Calculated properties

Calculations on a Ga atom (bonded to 5 O; to 4 O without the defect; 3.56 Å from the defect) at interstitial H (charge -1; as H on metal; nearest metals Zn at 1.6 Å, Zn at 1.7 Å, Ga at 2.8 Å, Ga at 3.3 Å and Zn at 3.4 Å) in amorphous Ga-Zn oxide (Ga:Zn = 1:1) with LAK on r²SCAN geometries (remark: such values missed their lab check; a learned potential made the glass; usually not the lowest form at this charge; includes a lasting rearrangement of the glass) yield a ⁷¹Ga C_Q of -10.2 MHz. Calculations on a Ga atom (bonded to 4 O; 3.16 Å from the defect) at an O vacancy holding one H (charge +1; as H on metal; the missing O was bonded to 3 Ga; nearest metals Ga at 1.9 Å, Ga at 1.9 Å, Ga at 2.2 Å, Ga at 3.2 Å and Ga at 3.4 Å) in am-Ga2O3 with LAK on r²SCAN geometries (remark: such values missed their lab check; a learned potential made the glass) yield a ⁷¹Ga C_Q of 26.2 MHz.